Calculated properties

With r2SCAN, we obtain for VNi3Zn2 (space group P4/mmm) an ε1 at 633 nm of -5.8 and an optical dielectric constant (imaginary part, 633 nm) of 25. With r2SCAN, we obtain for PON (space group Cc) an E above hull of 0.0 meV/atom, an E_coh of 4.95 eV per atom and a mass density of 2.69 g/cc. Calculations on Rb2TlTiI6 (space group P-1) with r2SCAN+U+rVV10 shifted to the HSE06 gap yield a refractive index at 589 nm for light polarized at 33° to b of 2.21, a principal index of refraction at λ = 589 nm with vibration direction 50° from c of 2.26 and a refractive index at 589 nm for light polarized at 4° to a of 2.34. Calculations on Cu4 Mg1 Sc2 Y1 (space group R-3m) with r2SCAN yield an yttrium 4d occupation number per atom of 2.4, an yttrium 4d band centre (filled states only, Fermi level at zero) of -1.98 eV, a scandium 3d occupation number per atom of 2.0, a scandium 3d band centre (filled states only, Fermi level at zero) of -1.80 eV, a copper 3d occupation number per atom of 9.7 and a copper 3d band centre (filled states only, Fermi level at zero) of -3.27 eV. Calculations on Ir3 La2 Ru1 Sb4 (space group P-4m2) with r2SCAN yield a nearest-neighbour Ir–Sb distance of 2.60 Å, a nearest-neighbour Ru–Sb distance of 2.66 Å and a nearest-neighbour La–Sb distance of 3.44 Å. With r2SCAN, we obtain for C2 Ga2 Nb3 Ta1 (space group P3m1) a bulk elastic modulus of 193 GPa. Calculations on HoPd2Si2 (space group I4/mmm) with r2SCAN yield an average partial charge on holmium by Bader partitioning of 1.70 e, an average partial charge on palladium by Bader partitioning of -0.84 e and an average partial charge on silicon by Bader partitioning of -0.01 e. With r2SCAN, we obtain for Ba2 Bi1 Cu2 S5 (space group C2/m) a modulus of rigidity of 26.4 GPa, a Young's modulus of 68.3 GPa, a lateral contraction ratio ν of 0.29, a mass density of 5.41 g/cc, a K of 54.1 GPa and an AU of 0.45. Calculations on P6 Ru7 Zr4 (space group Im-3m) with r2SCAN yield an E_form of -1.01 eV per atom. With r2SCAN, we obtain for Cl1 Mo1 O4 Sc1 (space group C2/m) an E above hull of 0.0 meV/atom, an E_coh of 5.82 eV per atom and a mass density of 3.01 g/cc. Calculations on Cs1 Mo1 O6 Pa1 (space group Imma) with r2SCAN shifted to the HSE06 gap yield a static refractive index n(0) of 2.18, a high-frequency relative permittivity of 4.75, a real refractive index (589 nm) of 2.31, a long-wavelength Δn of 0.019, an optical anisotropy Δn (589 nm) of 0.041 and a direct optical absorption onset E_onset at 1 μm⁻¹ of 3.19 eV. Calculations on SnPO4 (space group P21/c) with r2SCAN shifted to the HSE06 gap yield a direct optical absorption onset E_onset at 1 μm⁻¹ of 4.97 eV, a calculated absorption onset relative to the band gap of 0.18 eV, a direct optical absorption onset E_onset at 10 μm⁻¹ of 5.43 eV, a direct contribution to the absorption coefficient at 589 nm of 0.00 per μm and an ideal solar conversion efficiency of a 0.5 micron thick PV cell without phonon-assisted absorption of 0.0 %. Calculations on Hf2 Sc1 Zn1 (space group I4/mmm) with r2SCAN yield a calculated band gap including spin-orbit coupling of 0.00 eV. Calculations on ErNiC2 (space group Amm2) with r2SCAN yield an ωp of 3.30 eV, a √⟨v_F²⟩ of 4.49 ×10⁵ m/s, an electrical resistivity times electron MFP of 21.1 ×10⁻¹⁶ Ω m², a lowest free-carrier plasma energy of 1.89 eV, a largest principal plasma frequency of 4.76 eV and a ρλ along the most favorable axis of 10.0 ×10⁻¹⁶ Ω m². With r2SCAN, we obtain for As2 Pd7 Sb1 (space group I4/mmm) a N(EF) with SOC of 0.52 per eV per atom. Calculations on Pd3Pt3Ge2 (space group Pmmm) with r2SCAN yield an average partial charge on palladium by Bader partitioning of -0.06 e, an average partial charge on platinum by Bader partitioning of -0.39 e and an average partial charge on germanium by Bader partitioning of 0.68 e.